Crystal  Space group  Case  Functional  Electron effective mass [m_e]
hafnium zirconium oxide (HfZr₄O₁₀)  R-3m, No. 166  at a pressure of 5 GPa  PBEsol  0.79